PBEsol, fully quasi-harmonic run on cinnabar HgTe finished: average linear CTE at 300 K from full quasi-harmonic PBEsol calculations = 29.2 ppm/°C; vs lab value: HgTe (zincblende, F-43m): linear thermal expansion coefficient 4 10⁻⁶/K (300 K)
r2SCAN+rVV10 run on Ta9S in P4/nmm finished: formation energy per atom = -0.21 eV atom⁻¹
DFT (PBE) run on Ni5Ta6B4 in #71 finished: density ρ = 12.97 g/cm³, formation energy with respect to competing phases = 66 meV atom⁻¹, cohesive energy (E_coh) = 7.05 eV atom⁻¹, total DOS at the Fermi energy = 0.55 per eV per atom
r2SCAN meta-GGA run on NaCl in #160 finished: formation energy per atom = -2.00 eV atom⁻¹; vs lab value: NaCl (phase not stated): formation enthalpy -411 kJ/mol (standard enthalpy)